Simulation summary

1. aluminum and silicon co-doped monoclinic ZrO2 (P21/c) on 6.25% and 3.12% of cation sites respectively, with 1.56% of O sites vacant for charge compensation, stress-free, one quasi-random Zr29Al2SiO63 cell: r²SCAN+rVV10 (remark: not checked against measurements; the polar phase is strongly distorted; the monoclinic phase is strongly distorted) E − E_Pca2_1 -19.8 meV per formula unit
2. Gd-doped tetragonal (P42/nmc) Hf0.75Zr0.25O2 with Gd on 6.25% of cation sites and compensating vacancies on 1.56% of O sites, stress-free, one quasi-random Hf23Zr7Gd2O63 cell: DFT (LDA) (remark: the same calculation in r2SCAN+rVV10 missed its lab check) E − E_Pca2_1 13.2 meV per formula unit
3. monoclinic Hf0.75Zr0.25O2, space group P21/c, doped with lanthanum (12.5% of cation sites) and containing 3.12% compensating oxygen vacancies, stress-free, one quasi-random Hf21Zr7La4O62 cell: HSE06 on r²SCAN+rVV10 geometries (remark: not checked against measurements) E − E_Pca2_1 -29.8 meV per formula unit
4. monoclinic ZrO2 (P21/c) alloyed with Ge and Ti at 6.25% and 6.25% of the metal sites, respectively, stress-free, one quasi-random Zr28Ge2Ti2O64 cell: DFT-r2SCAN (remark: not checked against measurements; the polar phase is strongly distorted) E − E_Pca2_1 -33.1 meV per formula unit
5. monoclinic (P21/c) ZrO2 with La on 3.12% of the cation sites and V on 3.12% of the cation sites, stress-free, one quasi-random Zr30LaVO64 cell: r²SCAN+rVV10 (remark: not checked against measurements) E − E_Pca2_1 -18.6 meV per formula unit
6. t-phase HfO2 (space group P42/nmc) with 3.12 cation% Mg and 6.25 cation% Ta, stress-free, one quasi-random Hf29Ta2MgO64 cell: DFT-PBEsol (remark: the same calculation in r2SCAN+rVV10 missed its lab check) E − E_Pca2_1 65.5 meV per formula unit
7. selenium-substituted monoclinic Hf0.5Zr0.5O2, space group P21/c, with Se on 1.56% of anion sites, stress-free, one quasi-random Hf16Zr16O63Se cell: r²SCAN+rVV10 (remark: not checked against measurements) E − E_Pca2_1 -45.5 meV per formula unit
8. La/Y co-doped HfO2 (3.12/3.12 cat.%, antipolar o-phase, Pbca) with 1.56% of its O sites vacant for charge balance, stress-free, one quasi-random Hf30LaYO63 cell: DFT-r2SCAN (remark: not checked against measurements) E − E_Pca2_1 -14.5 meV per formula unit
9. non-polar orthorhombic HfO2 (space group Pbcn) doped with 6.25 cat.% Tb and charge-balanced by oxygen vacancies on 1.56% of oxygen sites, stress-free, one quasi-random Hf30Tb2O63 cell: HSE06 on r²SCAN+rVV10 geometries (remark: not checked against measurements) E − E_Pca2_1 30.3 meV per formula unit
10. t-phase ZrO2 (space group P42/nmc) with 3.12 cation% Mg and 6.25 cation% Ta, stress-free, one quasi-random Zr29Ta2MgO64 cell: DFT-PBEsol (remark: the same calculation in r2SCAN+rVV10 missed its lab check) E − E_Pca2_1 26.7 meV per formula unit
11. monoclinic (P21/c) ZrO2 with Ga on 3.12% of the cation sites and V on 3.12% of the cation sites, stress-free, one quasi-random Zr30GaVO64 cell: DFT-r2SCAN (remark: not checked against measurements) E − E_Pca2_1 -44.6 meV per formula unit
12. antipolar orthorhombic (Pbca) Hf0.5Zr0.5O2 co-doped with 6.25 cat.% Zn and 6.25 cat.% W, stress-free, one quasi-random Hf14Zr14Zn2W2O64 cell: DFT-PBEsol (remark: not checked against measurements) E − E_Pca2_1 -6.7 meV per formula unit
13. antipolar orthorhombic (Pbca) HfO2 with N on 1.56% of the anion sites and F on 1.56% of the anion sites, stress-free, Hf32O62NF cell: r²SCAN+rVV10 (remark: not checked against measurements) E − E_Pca2_1 -17.9 meV per formula unit
14. sulfur-substituted monoclinic ZrO2, space group P21/c, with S on 1.56% of anion sites, stress-free, Zr32O63S cell: HSE06 on r²SCAN+rVV10 geometries (remark: not checked against measurements) E − E_Pca2_1 -60.8 meV per formula unit
15. antipolar o-ZrO2 (Pbca) doped with 6.25 cat.% Ta and with N on 3.12% of the anion sites, stress-free, one quasi-random Zr30Ta2O62N2 cell: DFT (LDA) (remark: not checked against measurements) E − E_Pca2_1 -11.9 meV per formula unit
16. non-polar orthorhombic (Pbcn) Hf0.5Zr0.5O2 with C on 3.12% of the anion sites and compensating vacancies on 3.12% of the O sites, stress-free, one quasi-random Hf16Zr16C2O60 cell: r²SCAN+rVV10 (remark: not checked against measurements) E − E_Pca2_1 165.0 meV per formula unit
17. antipolar orthorhombic (Pbca) HfO2 with S on 6.25% of the anion sites, stress-free, Hf32O60S4 cell: DFT-r2SCAN (remark: not checked against measurements) E − E_Pca2_1 -31.0 meV per formula unit
18. cation–anion co-doped tetragonal HfO2 (P42/nmc) with Y on 6.25% of cation sites and H on 3.12% of anion sites, stress-free, one quasi-random Hf30Y2O62H2 cell: DFT-PBEsol (remark: the same calculation in r2SCAN+rVV10 missed its lab check) E − E_Pca2_1 58.5 meV per formula unit
19. Li-doped antipolar orthorhombic Pbca Hf0.5Zr0.5O2 with 6.25% Li on the cation sites and 4.69% charge-compensating O vacancies on the O sites, stress-free, one quasi-random Hf15Zr15Li2O61 cell: HSE06 on r²SCAN+rVV10 geometries (remark: not checked against measurements; the polar phase is strongly distorted) E − E_Pca2_1 -0.3 meV per formula unit
20. Pbca HfO2 doped with 6.25% La on the cation sublattice, with 1.56% charge-compensating plus 1.56% uncompensated vacancies on the O sublattice, stress-free, one quasi-random Hf30La2O62 cell: DFT (LDA) (remark: not checked against measurements) E − E_Pca2_1 -12.6 meV per formula unit